DFT results

## MnFe₆Co [I4/mmm], Zn_{Fe} defect (next to 8 Fe), on 1 of 24 sublattice sites
GAM results
density of states within about 0.4 eV of the Fermi level: 0.837 states/eV per atom
spin polarisation near the Fermi level: -43.67 %
net spin moment of the cell: 78.91 μB
largest spin moment on one atom: 2.879 μB

## Cr2NiB2 [P4/mbm]
GGA-PBEsol results
density of states within about 0.4 eV of the Fermi level: 0.720 states/eV per atom

## HfNb2WC3 [R3m], Zr substituting for Nb (3-fold site), 1 in 14
MS0 results
density of states within about 0.4 eV of the Fermi level: 0.363 states/eV per atom

## Co4N [Pm-3m], Si substituting for Co (12-fold site), 1 in 28
r²SCAN results
density of states within about 0.4 eV of the Fermi level: 0.794 states/eV per atom
spin polarisation near the Fermi level: -74.24 %
net spin moment of the cell: 43.44 μB
largest spin moment on one atom: 2.100 μB

## SrPtAuIn [R3m], neutral Sr vacancy, 32-atom cell
r²SCAN results
density of states within about 0.4 eV of the Fermi level: 0.385 states/eV per atom

## ScZr₉In₂ [P4/mmm], Sc_{In}⁰ defect, supercell of 24 atoms
HISS results
density of states within about 0.4 eV of the Fermi level: 0.839 states/eV per atom

## Ba₄Ir₂CuAu [Pm]
r²SCAN results
density of states within about 0.4 eV of the Fermi level: 0.649 states/eV per atom
energy of mixing from Ba2IrCu and Ba2IrAu in the R3m structure: -0.785 meV/atom

## Y₃Ir₂In₄ [P6̄], V_{Y}⁰ defect, supercell of 27 atoms
r²SCAN results
density of states within about 0.4 eV of the Fermi level: 0.591 states/eV per atom